First-principles data

orthorhombic PdLa3 (Cmcm, #63), neutral La self-interstitial (La_i), cell size N_atoms = 24 | PBEsol | density of states within about 0.4 eV of the Fermi level: 1.175 states/eV per atom
tetragonal Sc4CSe2S (I-4m2, #119) | r2SCAN | computed band gap: 0.00 eV
orthorhombic Sc2Se2Te (Immm, #71) | PET-OMAD-S (machine-learned potential) | shear modulus (Hill average): 30.41 GPa | Young's modulus (Hill average): 73.46 GPa | Poisson's ratio (Hill average): 0.208 | longitudinal speed of sound in a polycrystal: 4.126 km/s | transverse speed of sound in a polycrystal: 2.506 km/s | elastic Debye temperature: 279.1 K
hexagonal AlHf6As2 (P-62m, #189) | PBEsol | energy of formation: -0.65 eV/atom
rhombohedral ZnCu2IrSc4 (R-3m, #166), (10-10)-oriented surface, 4.0 Å thin film | N12 (remark: doubtful: it includes the strain energy of another functional's geometry) | surface energy: 1.64 J/m2
ZrS2I2, Cl replacing I (Cl_I) in a sheet, 1 out of 12 | HSE06 | computed widest gap near the Fermi level: 2.390 eV | computed gap between filled and empty levels: 2.390 eV
monoclinic CuCoPd2O4 (P2/m, #10) | AM05 (remark: doubtful: the smearing may have much effect on the result) | largest spin moment on one atom: 0.002 μB
monoclinic SrSiAs2O8 (C2/m, #12), (1 0 0)-oriented surface, 3.9 Å thin film | r2SCAN+D4 | electron affinity: 5.65 eV
tetragonal Ga2In3Te5 (I4/mmm, #139), (0 0 1)-oriented surface, 15.0 Å thin film | HSE12 | work function: 4.65 eV
CoPt4Ni3Si4 (Pm), neutral Pt vacancy (12-fold site), 24-atom cell, from the pure elements | r2SCAN | defect formation energy: 1.28 eV
monoclinic ScGeTe3 (P2_1/m, #11), 2D slab, 1-layer | HSE06 | computed band gap: 0.00 eV
trigonal AgPt2Mg6 (P-3m1, #164), (10-11)-oriented surface, 3.6 Å thin film | r2SCAN | surface energy: 1.02 J/m2
tetragonal Zn2Rh4MgGe (P4/mmm, #123), neutral antisite Zn on the Rh sublattice (Zn_Rh), cell size N_atoms = 32 | r2SCAN | density of states within about 0.4 eV of the Fermi level: 0.226 states/eV per atom
Ca4Bi2O (I4/mmm), neutral Ca vacancy (10-fold site), 35-atom cell, from the pure elements | PBEsol | defect formation energy: 3.53 eV
Ta2Nb3C4 (C2/m), neutral Nb-on-Ta antisite, 27-atom cell, from the pure elements | GAM (remark: doubtful: it includes the strain energy of another functional's geometry) | defect formation energy: -0.03 eV
SrCu2Se2 (P-3m1), (11-20) surface, 10.3 Å film | r2SCAN+D3(BJ) | surface energy: 0.65 J/m2
tetragonal SnIn12Ca3 (P4/mmm, #123), Pb replacing In (Pb_In) (site 3 of 5), 1 out of 24 | HSE06 | density of states within about 0.4 eV of the Fermi level: 0.429 states/eV per atom
tetragonal Ga4ZnSr2Ge3 (P-4m2, #115), neutral antisite Zn on the Ge sublattice (Zn_Ge) (5-fold site), cell size N_atoms = 30 | r2SCAN | mean outward shift of the defect site's first shell of neighbours: -0.080 Å | largest shift of a host atom: 0.097 Å
CaSO (Imm2) | PBEsol | volume: 17.7 Å³/atom
tetragonal Rh5Mo4W (P4/mmm, #123) | r2SCAN+rVV10 | density of states within about 0.4 eV of the Fermi level: 0.581 states/eV per atom
trigonal BiGaCsH (P3m1, #156), (11-20)-oriented surface, 13.6 Å thin film | PBEsol | electron affinity: 2.59 eV
trigonal chromic iodide (P-31m, #162), neutral I vacancy (V_I), 24-atom simulation cell, Cr-rich chemical potentials | HSE06+D3(BJ) (remark: doubtful: it includes the strain energy of another functional's geometry) | defect formation energy: 0.87 eV
Ga3PtRu2, (010)-oriented film, approx. thickness: 13 Å, orientation: {110} (parent cubic basis) | PBEsol | lattice constant a: 3.091 Å | lattice constant b: 4.184 Å | mean distance to the nearest neighbour: 2.570 Å | height between the outermost atoms: 10.92 Å
rhombohedral elemental ruthenium (R-3m, #166), (0001)-oriented surface, 17.1 Å thin film | HISS | density of states within about 0.2 eV of the Fermi level: 0.723 states/eV per atom
trigonal CuCoRu (P-3m1, #164) | PBEsol | transverse speed of sound in a polycrystal: 3.150 km/s | elastic Debye temperature: 459.4 K
orthorhombic BiF2Cl (Cmcm, #63), (0 0 1)-oriented surface, 10.8 Å thin film | HSE06 | computed band gap: 4.57 eV
InGa4PN3Sb (Cm) | r2SCAN | mean distance from P to its 4 nearest neighbours: 2.374 Å | mean distance from N to its 4 nearest neighbours: 2.077 Å
triclinic Zn2Cd4SeTe5 (P1, #1), Ga replacing Cd (Ga_Cd) (site 3 of 4), 1 out of 8 | HSE06 | computed gap between filled and empty levels: 0.000 eV
monoclinic YCa2SrSe4 (P2/m, #10), neutral Sr vacancy (V_Sr), pure-element reservoirs, 32-atom supercell | r2SCAN | defect formation energy: 1.76 eV
trigonal In3Y9N2 (P-3m1, #164), Cl replacing N (Cl_N), 1 out of 4 | PBEsol | density of states within about 0.4 eV of the Fermi level: 0.702 states/eV per atom
1:2 ordered perovskite barium cobalt tantalate | BEEF-vdW | largest spin moment on one atom: 2.602 μB
tetragonal Ir3Nb2Mg (P4/mmm, #123) | r2SCAN+SOC | density of states within about 0.2 eV of the Fermi level: 0.762 states/eV per atom